Calculated properties

Q: What does the study of adsorption in HSE06 (starting from r²SCAN's structures) give for the (11-1) surface of BiO2 (space group C2/c) (slab: large)?
A: The ΔE_ads(OH) at the HSE06 level is 1.30 eV.

Task: estimate the r2SCAN result for NaLiTlMgSbSe4 (space group P63mc).
Answer: bulk modulus K 37 GPa